Simulation summary

At the harmonic transition-state theory on optB88-vdW//rev-vdW-DF2 level, the reaction AlH(CH3CH(CH3)O)* → Al(CH3CH(CH3)O)* + H* on Al-terminated Al3Ti(110) (remark: the same calculation in rev-vdW-DF2 missed its lab check on barriers) shows a log10 k_f(200 °C) in s⁻¹ of 4.7, a log10 k_f(300 °C) in s⁻¹ of 6.3, a log10 k_f(400 °C) in s⁻¹ of 7.4 and a log10 of the backward rate constant in site⁻¹ s⁻¹ at 300 °C and unit coverages of 10.9.

According to a collision-limit estimate on PBE0-D3(BJ), the gas-phase reaction Zn(triaz)2 → Zn(triaz) + triaz (triaz: 1,3-diisopropyltriazenido) (remark: not checked against measurements) has a log10 of an upper bound on the high-pressure rate constant in s⁻¹ at 200 °C of -16.3, a log10 of an upper bound on the high-pressure rate constant in s⁻¹ at 300 °C of -9.6 and a log10 of an upper bound on the high-pressure rate constant in s⁻¹ at 400 °C of -5.0.

At the r2SCAN on HSE06 geometries level, the H_i–V_Ga pair in monoclinic indium gallium zinc oxide (InGaZnO4) [P2/m, #10] (Ga and Zn ordered in rows, charge -1, spin 1/2, about C1 symmetry, nucleus: In with 6 O at 2.12 to 2.26 Å, 4.76 Å from the atom with the most spin) (remark: this charge is never the stable one; the isotropic part lacks core polarization) shows a ¹¹⁵In isotropic hyperfine constant of -20.7 MHz and an axial hyperfine parameter b for indium-115 (with A∥ = a + 2b) of 0.47 MHz.

According to HSE06, a near-interface Al dangling bond with three N back bonds for Si3N4 on polar-oriented Al0.25Ga0.75N (0.7 Å into the Al0.25Ga0.75N from interface 1, the metal face, (0001), of Al0.25Ga0.75N against Si3N4, total charge 0, reaction: among the atoms of Al-H + HF, a step that breaks Al-H and N-H and forms H-H) (remark: one path at one site in one model; a more direct path may be much lower; not checked against measurements) has a ΔE_TS relative to a lone neutral passivated DB and HF gas of -0.26 eV.

According to r2SCAN+rVV10, RuO4 adsorbed on a full inhibitor layer of CF3COOH (bound by CF3COOH → C2O2F3* + ½ H2; 6.1 per nm²) on bare Cu(111) (1.48 nm² cell) (remark: not checked against measurements; it binds more strongly between the inhibitors) has a molecular adsorption energy, E(surface + molecule) − E(surface) − E(molecule) of -0.27 eV.

At the RPBE level, hexagonal aluminum nitride (AlN) [P63mc, #186] (wurtzite structure, in biaxial tension in (11-20), equal strains in the plane, free along its normal) (remark: not checked against measurements) shows a biaxial σ_ideal (true stress, first peak) of 35.9 GPa and a biaxial engineering strain at peak stress of 16 %.

According to LAK on r2SCAN geometries, an O atom (bonded to 3 In and 1 Zn at 1.99 to 2.28 Å) in amorphous In-Zn oxide (In:Zn = 2:1) (defect-free, quenched sample 2) (remark: such values missed their lab check; a learned potential made the glass) has a C_Q(¹⁷O) of -0.92 MHz.

At the RPBE level, an interstitial B atom at the Σ9 (221)[1-10] symmetric tilt boundary of CsCl-structured NiAl (one solute atom per 0.74 nm²) (remark: not checked against measurements; the cut leaves faces that lie above the crystal's plain ones) shows a ΔW_sep per solute atom (Rice-Wang), solute at the most stable site of either fracture surface, negative for embrittlement of -1.73 eV.